When BaSr3Ni2H8 [Amm2, #38] is calculated with PBEsol, the formation energy referenced to the I4/mmm phases of Sr2NiH4 and Ba2NiH4 is 6.263 meV atom⁻¹.